Calculated properties

Task: estimate the optB88-vdW result for the (010) facet of In<sub>2</sub>Pd in I4/mmm (7.3 Å thick film) (remark: doubtful).
Answer: electronic DOS in a window of about ±0.2 eV centered on the Fermi energy 0.437 states/eV per atom

Q: What does PBE give for the (001) surface of tetragonal WSi2 in I4/mmm (11.8 Å film)?
A: The electronic DOS in a window of about ±0.2 eV centered on the Fermi energy is 0.513 states/eV per atom.

Task: estimate the WC result for the (010) facet of Au<sub>2</sub>Ag in Immm (4.1 Å thick film).
Answer: electronic DOS in a window of about ±0.2 eV centered on the Fermi energy 0.310 states/eV per atom

Task: estimate the r2SCAN result for a slab model of the (10-10) surface of MoTiN<sub>2</sub> (roughly 7 Å in thickness, outermost N sites occupied by C).
Answer: electronic DOS in a window of about ±0.2 eV centered on the Fermi energy 0.454 states/eV per atom

Q: What does WC give for CuCoGeSi in Pmn2<sub>1</sub>?
A: The electronic DOS in a window of about ±0.2 eV centered on the Fermi energy is 0.375 states/eV per atom.

Q: What does PBEsol give for the (110) facet of HgY in Pm-3m (7.8 Å thick film)?
A: The electronic DOS in a window of about ±0.2 eV centered on the Fermi energy is 1.075 states/eV per atom.

Task: estimate the PBE result for the (100) surface of MnP in Pnma (5.1 Å film).
Answer: electronic DOS in a window of about ±0.2 eV centered on the Fermi energy 0.702 states/eV per atom, spin polarisation in the vicinity of the Fermi level -29.54 % and largest local magnetic moment (spin contribution) 2.680 Bohr magnetons

Task: estimate the PBEsol result for the (110) surface of Heusler Co2MnSi in Fm-3m (3.9 Å film).
Answer: electronic DOS in a window of about ±0.2 eV centered on the Fermi energy 0.899 states/eV per atom, spin polarisation in the vicinity of the Fermi level 9.12 % and largest local magnetic moment (spin contribution) 3.287 Bohr magnetons

Task: estimate the WC result for orthorhombic platinum monosilicide.
Answer: electronic DOS in a window of about ±0.2 eV centered on the Fermi energy 0.244 states/eV per atom

Q: What does PBEsol give for the (110) facet of WNi in P4/mmm (9.4 Å thick film)?
A: The electronic DOS in a window of about ±0.2 eV centered on the Fermi energy is 0.901 states/eV per atom.

Task: estimate the PBEsol result for the (010) surface of TiNbSi2 in Cmmm (6.7 Å film).
Answer: electronic DOS in a window of about ±0.2 eV centered on the Fermi energy 0.819 states/eV per atom

Task: estimate the PBE+D3(BJ) result for a sheet of VSnS4 in P2/m (2 layers).
Answer: electronic DOS in a window of about ±0.2 eV centered on the Fermi energy 0.381 states/eV per atom, spin polarisation in the vicinity of the Fermi level 72.59 % and largest local magnetic moment (spin contribution) 0.826 Bohr magnetons

Task: estimate the PBE result for HfN in P63/mmc.
Answer: electronic DOS in a window of about ±0.2 eV centered on the Fermi energy 0.250 states/eV per atom

Task: estimate the r2SCAN result for the (11-20) facet of theta-tantalum(III) nitride in P-6m2 (7.4 Å thick film).
Answer: electronic DOS in a window of about ±0.2 eV centered on the Fermi energy 0.487 states/eV per atom

Q: What does PBEsol give for AuZr<sub>2</sub> in I4/mmm (remark: doubtful)?
A: The electronic DOS in a window of about ±0.2 eV centered on the Fermi energy is 0.532 states/eV per atom.

Q: What does rev-vdW-DF2 give for a 2D sheet of FeCuCl<sub>4</sub> in C2/m (1L nanosheet)?
A: The electronic DOS in a window of about ±0.2 eV centered on the Fermi energy is 0.603 states/eV per atom, the spin polarisation in the vicinity of the Fermi level is -94.92 % and the largest local magnetic moment (spin contribution) is 3.668 Bohr magnetons.

Q: What does PBEsol give for the (100) facet of SnAuAg in I4mm (7.3 Å thick film) (remark: doubtful)?
A: The electronic DOS in a window of about ±0.2 eV centered on the Fermi energy is 0.361 states/eV per atom.

Task: estimate the PBEsol result for the (11-20) surface of TaNbN in P3m1 (7.7 Å film).
Answer: electronic DOS in a window of about ±0.2 eV centered on the Fermi energy 0.619 states/eV per atom

Q: What does r2SCAN give for the (110) facet of TaNb<sub>2</sub>CN<sub>2</sub> in I4mm (8.8 Å thick film)?
A: The electronic DOS in a window of about ±0.2 eV centered on the Fermi energy is 0.383 states/eV per atom.

Task: estimate the PBE+D3(BJ) result for a 2D sheet of 1T-niobium(IV) selenide (1L nanosheet).
Answer: electronic DOS in a window of about ±0.2 eV centered on the Fermi energy 0.700 states/eV per atom

Task: estimate the PBE result for the (001) facet of Co<sub>2</sub>Ir in C2/c (4.2 Å thick film).
Answer: electronic DOS in a window of about ±0.2 eV centered on the Fermi energy 1.199 states/eV per atom, spin polarisation in the vicinity of the Fermi level -3.76 % and largest local magnetic moment (spin contribution) 1.877 Bohr magnetons

Q: What does optB88-vdW give for Zr<sub>3</sub>CN<sub>2</sub> in Immm?
A: The electronic DOS in a window of about ±0.2 eV centered on the Fermi energy is 0.294 states/eV per atom.

Task: estimate the LDA result for the (010) facet of NiPdGeSi in P2<sub>1</sub>/m (6.9 Å thick film).
Answer: electronic DOS in a window of about ±0.2 eV centered on the Fermi energy 0.464 states/eV per atom

Task: estimate the LDA result for the (001) facet of Cu<sub>2</sub>Sb (dicopper antimonide) in P4/nmm (18.5 Å thick film).
Answer: electronic DOS in a window of about ±0.2 eV centered on the Fermi energy 0.341 states/eV per atom